| compound | symmetry | functional | result |
|---|---|---|---|
| Zr₈O₃N₂ | C2/m | r2SCAN | interband ε2 (3 eV) 13; interband ε2 (5 eV) 6.9 |
| Y₂Ag₂Si₃ (yttrium silver silicide) | Cmcm | r2SCAN | interband ε2 (3 eV) 15; interband ε2 (5 eV) 8.6 |
| Hf₃GeP₂ | Immm | r2SCAN | interband ε2 (0.5 eV) 43; interband ε2 (0.75 eV) 27; interband ε2 (1 eV) 15; interband ε2 (1.25 eV) 13; interband ε2 (1.5 eV) 11; interband ε2 (2 eV) 12 |
| intermetallic CaCuIn₆ | P4/mmm | r2SCAN | interband ε2 (0.5 eV) 90; interband ε2 (0.75 eV) 57; interband ε2 (1 eV) 47; interband ε2 (1.25 eV) 36; interband ε2 (1.5 eV) 46; interband ε2 (2 eV) 29 |
| Ta₃Te₄Se₂ | C2/m | r2SCAN+rVV10 | interband ε2 (0.5 eV) 43; interband ε2 (0.75 eV) 23; interband ε2 (1 eV) 15; interband ε2 (1.25 eV) 11; interband ε2 (1.5 eV) 12; interband ε2 (2 eV) 11 |
| intermetallic Sr₂MgPt₃Sn₄ | P4̄m2 | r2SCAN | interband ε2 (3 eV) 8.2; interband ε2 (5 eV) 6.4 |
| intermetallic Zr₂PtZn₁₆ | R3m | r2SCAN | interband ε2 (3 eV) 23; interband ε2 (5 eV) 8.0 |
| Sc₆AsS₅ | C2/m | r2SCAN | interband ε2 (3 eV) 2.7; interband ε2 (5 eV) 5.4 |
| CoEuOSe | P6₃mc | r2SCAN | interband ε2 (0.5 eV) 18; interband ε2 (0.75 eV) 12; interband ε2 (1 eV) 7.4; interband ε2 (1.25 eV) 4.1; interband ε2 (1.5 eV) 3.4; interband ε2 (2 eV) 2.3 |
| Sc4Pt3 | R-3m | r2SCAN | interband ε2 (0.5 eV) 54; interband ε2 (0.75 eV) 36; interband ε2 (1 eV) 42; interband ε2 (1.25 eV) 37; interband ε2 (1.5 eV) 22; interband ε2 (2 eV) 12 |
| FeRu₃O₆ (iron ruthenium oxide) | Cmmm | r2SCAN+U | interband ε2 (3 eV) 5.7; interband ε2 (5 eV) 4.2 |
| TlV₂O₆ (thallium vanadium oxide) | C2/m | r2SCAN | interband ε2 (0.5 eV) 0.00; interband ε2 (0.75 eV) 0.00; interband ε2 (1 eV) 0.21; interband ε2 (1.25 eV) 5.6; interband ε2 (1.5 eV) 8.3; interband ε2 (2 eV) 0.70 |
| intermetallic Pd₃Pt₂Cu₆ | R3̄m | r2SCAN | interband ε2 (3 eV) 9.7; interband ε2 (5 eV) 5.1 |
| Er₅Sb₃ (erbium antimonide) | Pnma | r2SCAN+rVV10 | interband ε2 (0.5 eV) 57; interband ε2 (0.75 eV) 32; interband ε2 (1 eV) 21; interband ε2 (1.25 eV) 19; interband ε2 (1.5 eV) 18; interband ε2 (2 eV) 11 |
| Ca₂TiRh₅Si₂ (calcium titanium rhodium silicide) | P4/mbm | r2SCAN | interband ε2 (0.5 eV) 57; interband ε2 (0.75 eV) 30; interband ε2 (1 eV) 22; interband ε2 (1.25 eV) 20; interband ε2 (1.5 eV) 17; interband ε2 (2 eV) 17 |
| AgZr6N4 | Cmcm | r2SCAN | interband ε2 (0.5 eV) 85; interband ε2 (0.75 eV) 45; interband ε2 (1 eV) 34; interband ε2 (1.25 eV) 27; interband ε2 (1.5 eV) 26; interband ε2 (2 eV) 18 |